wurtzite AlN [P63mc], B on Al's site next to S on N's site, charge 0, spin 1/2, about Cs symmetry, nucleus: Al with 4 N at 1.88 to 1.92 Å, 2.49 Å from the atom with the most spin, mean of 2 alike
functional: r2SCAN on HSE06 geometries
remark: this charge is never the stable one
aluminum-27 nuclear quadrupole coupling eQV_zz/h: -1.83 MHz
local spin population from Voronoi analysis: 0.060 electrons